Simulation summary

DFT-HSE06 predicts that the N<sub>O</sub>–H<sub>i</sub> complex in A-La<sub>2</sub>O<sub>3</sub> (charge -1, spin 1/2, on the O site with 6 La at a mean 2.73 Å, about C3v symmetry, nucleus: La with 7 O at 2.33 to 2.75 Å, 5.87 Å from the atom with the most spin, mean of 3 alike) (remark: hardly checked against measurements for such a metal; this charge is never the stable one; the orbital term is left out, and may be large; the isotropic part lacks core polarization) has a ¹³⁹La A-tensor principal component (smallest in magnitude) of 11.8 MHz, an intermediate-magnitude principal value of the HFC tensor A(¹³⁹La) of 12.3 MHz and a ¹³⁹La A-tensor principal component (largest in magnitude) of 12.7 MHz.